Computed values

CuIr2O6 in P321, #150
functional: r2SCAN
saturation magnetization: 0.30 T
spin polarization P at the Fermi energy: 31 %